Computed values

Crystal	Symmetry	Method	Calculated minimum direct band gap [eV]
NbO(SeO3)F	P21/c	r²SCAN+rVV10	3.32